Simulation summary

ordered Si0.5Ge0.5 [Fmmm], under biaxial strain of -1.5% in the (001) plane
functional: Tersoff (force field)
E_strain: 4.892 meV atom⁻¹
direction-averaged in-plane stress σip (positive for tension): -2.331 GPa